Formula; Space group; Functional; b-axis refractive index at 589 nm; Index of refraction at 589 nm along a principal axis tilted 12° from a; Refractive index (589 nm, 32° from c)
CuPd2F6; C2/c; r2SCAN+rVV10 shifted to the HSE06 gap; 1.93; 1.99; 2.12